Computed values

At the DFT-r2SCAN level, marcasite-type OsTe2 shows an E_form of -0.15 eV/atom.